Within HSE06 hybrid DFT, Co(La) in A-type lanthana (charge +2, spin 3, about Cs symmetry, nucleus: La with 7 O at 2.32 to 2.77 Å, 3.38 Å from the atom with the most spin, mean of 2 alike) (remark: hardly checked against measurements for such a metal; a lower, rearranged state exists; the isotropic part lacks core polarization) is found to have an A_iso(¹³⁹La) of 5.32 MHz and a ¹³⁹La dipolar hyperfine term A_dip (A∥ = A_iso + 2A_dip) of 1.59 MHz.